Calculated properties

Ta4Pt5 in I4/mmm; vdW-DF-cx; density of electronic states g(E) within roughly 0.4 eV on either side of the Fermi level 0.881 states/eV per atom
Na2LiRh3S6 in R-3; r2SCAN+rVV10; CBM effective mass 0.41 m₀
HfZrTi2S8 in C2/m; rVV10; average volume per atom 21.3 Å³/atom
wurtzite-derived CdGeN2, (010) face, 3.4 Å slab; DFT (r2SCAN); electron affinity (EA) 4.11 eV
LuScO2 in R-3m, (11-20) face, 3.5 Å slab; sX-LDA; calculated energy gap 0.00 eV
AlB4P3Sb2 in R3m; HSE12s; calculated energy gap 0.78 eV
LiNbO3-type ZnTiO3 in R3c, Zn-site Cu, site fraction 1/8; LDA+U; net spin magnetization integrated over the cell 1 Bohr magnetons; highest spin moment of any atom 0.661 Bohr magnetons
ilmenite-type ZnSnO3 in R-3, As substituting for Sn, 1 in 8; r2SCAN+rVV10; substitution energy E_sub 2.90 eV
InSbS2Se in P21/m, 2D sheet, 2L; rVV10; cleavage energy E_cl 0.54 J m⁻²
TiPo in P63/mmc, (10-10) face, 9.7 Å slab; DFT-PBEsol; density of electronic states g(E) within roughly 0.2 eV on either side of the Fermi level 1.316 states/eV per atom
Zr4CuC2N in R-3m, neutral missing Cu atom, 32 atoms/cell; DFT-PBEsol; density of electronic states g(E) within roughly 0.4 eV on either side of the Fermi level 0.548 states/eV per atom
Sc3Cu2Al in P4/mmm; WC; density of electronic states g(E) within roughly 0.2 eV on either side of the Fermi level 0.679 states/eV per atom